DFT results

Task: estimate the PBEsol+DMFT result for Fe₆GaSn (P6̄m2) (same cell size and shape as Fe₆GaGe).
Answer: largest lasting moment of a d shell in the paramagnet 1.561 μB, largest instantaneous moment of a d shell 2.214 μB and mass enhancement of the quasiparticles 4.034

Task: estimate the PBEsol+DMFT result for C4H10Br2CuN10 (P-1) (at 8 GPa).
Answer: largest lasting moment of a d shell in the paramagnet 0.639 μB and largest instantaneous moment of a d shell 0.823 μB

Task: estimate the PBEsol+DMFT result for TiCo (Pm3̄m).
Answer: largest lasting moment of a d shell in the paramagnet 0.415 μB, largest instantaneous moment of a d shell 1.624 μB and mass enhancement of the quasiparticles 1.575

Task: estimate the PBEsol+DMFT result for MnFe3Co3Pt (P4mm) (remark: not the ground state).
Answer: largest lasting moment of a d shell in the paramagnet 3.248 μB and largest instantaneous moment of a d shell 3.489 μB

Q: What does PBEsol+DMFT give for Ta3MnO8 (Cm) (remark: not the ground state)?
A: The largest lasting moment of a d shell in the paramagnet is 4.813 μB and the largest instantaneous moment of a d shell is 4.832 μB.

Q: What does PBEsol+DMFT give for TaVW₆ (Cmmm)?
A: The largest lasting moment of a d shell in the paramagnet is 0.081 μB, the largest instantaneous moment of a d shell is 1.786 μB and the mass enhancement of the quasiparticles is 1.036.

Q: What does PBEsol+DMFT give for FeCu2Au (R-3m) (on the lattice of FePd2Au)?
A: The largest lasting moment of a d shell in the paramagnet is 2.646 μB and the largest instantaneous moment of a d shell is 2.811 μB.

Task: estimate the PBEsol+DMFT result for CrPt₆Tl (P4/mmm).
Answer: largest lasting moment of a d shell in the paramagnet 3.170 μB and largest instantaneous moment of a d shell 3.497 μB

Task: estimate the PBEsol+DMFT result for Co₃Pd₂Ge₃ (P3m1) (same cell size and shape as Co₃Pd₂Ni₃).
Answer: largest lasting moment of a d shell in the paramagnet 0.557 μB, largest instantaneous moment of a d shell 1.513 μB and mass enhancement of the quasiparticles 1.659

Q: What does PBEsol+DMFT give for Co₅Pt₂ (C2/m)?
A: The largest lasting moment of a d shell in the paramagnet is 0.955 μB, the largest instantaneous moment of a d shell is 1.691 μB and the mass enhancement of the quasiparticles is 2.430.

Task: estimate the PBEsol+DMFT result for FePt₅ (C2/m) (+2% biaxial (100) strain at constant perpendicular cell length).
Answer: largest lasting moment of a d shell in the paramagnet 2.906 μB and largest instantaneous moment of a d shell 3.039 μB

Q: What does PBEsol+DMFT give for hexagonal iron germanide (P6/mmm)?
A: The largest lasting moment of a d shell in the paramagnet is 1.189 μB, the largest instantaneous moment of a d shell is 2.014 μB and the mass enhancement of the quasiparticles is 2.911.